Computed values

Task: estimate the r²SCAN+SOC result for LaC2 (lanthanum dicarbide) [Fmmm, No. 69].
Answer: density of states within about 0.4 eV of the Fermi level 0.332 states/eV per atom

Task: estimate the r2SCAN meta-GGA result for ScTe (scandium monotelluride) [P63/mmc, No. 194].
Answer: density of states within about 0.4 eV of the Fermi level 0.620 states/eV per atom

Q: What does DFT-LDA give for neutral Mo_Hf in Hf2NbMoN4 [P-6m2, No. 187] (periodic cell with 32 atoms)?
A: The density of states within about 0.4 eV of the Fermi level is 0.397 states/eV per atom.

Q: What does DFT (PBE) give for Si4Ge3C [P-43m, No. 215]?
A: The density of states within about 0.4 eV of the Fermi level is 0.097 states/eV per atom and the energy of mixing from SiC and SiGe in the F-43m structure is 268.1 meV/atom.

Q: What does DFT (PBEsol) give for BaCuGaP2 [I-4m2] (remark: doubtful)?
A: The density of states within about 0.4 eV of the Fermi level is 0.134 states/eV per atom.

Q: What does DFT (PBEsol) give for Au_Cu in MoIrCuAl6 [Cm, No. 8] (on 1 of 4 sublattice sites)?
A: The density of states within about 0.4 eV of the Fermi level is 0.444 states/eV per atom.

Q: What does DFT (PBE) give for As_Ge (site 5 of 5) in SnGe4 [Imm2, No. 44] (6.25% As-doped)?
A: The density of states within about 0.4 eV of the Fermi level is 0.148 states/eV per atom.

Q: What does SCAN give for A7 antimony (remark: doubtful)?
A: The density of states within about 0.4 eV of the Fermi level is 0.187 states/eV per atom.

Task: estimate the PW91 result for Nb_Ti (next to 6 N) in Ti4CN3 [Pm-3m, No. 221] (25% Nb-doped).
Answer: density of states within about 0.4 eV of the Fermi level 0.372 states/eV per atom

Task: estimate the DFT-LDA result for Pt3TeSe5 [R3, No. 146] (remark: doubtful).
Answer: density of states within about 0.4 eV of the Fermi level 0.285 states/eV per atom

Task: estimate the DFT (PBEsol) result for a neutral Ti vacancy in α-Ti [P63/mmc] (36-atom cell).
Answer: density of states within about 0.4 eV of the Fermi level 1.279 states/eV per atom

Task: estimate the DFT (PBEsol) result for Co_Ni in PdNi [P-6m2, No. 187] (on 1 of 18 sublattice sites).
Answer: density of states within about 0.4 eV of the Fermi level 1.609 states/eV per atom, spin polarisation near the Fermi level -62.47 % and largest spin moment on one atom 2.018 μB

Q: What does DFT (PBE) give for Cd_Pt in PtAsCu6 [Fm-3m, No. 225] (on 1 of 4 sublattice sites)?
A: The density of states within about 0.4 eV of the Fermi level is 0.377 states/eV per atom.

Q: What does DFT (PBEsol) give for Al_Ta in W2CTa [R-3m, No. 166] (on 1 of 7 sublattice sites)?
A: The density of states within about 0.4 eV of the Fermi level is 0.508 states/eV per atom.

Q: What does DFT (PBE) give for Nb_Ti in Ti6Ir7Al16 [Fm-3m, No. 225] (on 1 of 6 sublattice sites)?
A: The density of states within about 0.4 eV of the Fermi level is 0.392 states/eV per atom.

Task: estimate the DFT (PBE) result for Hf3InN4 [Pm-3m].
Answer: density of states within about 0.4 eV of the Fermi level 0.266 states/eV per atom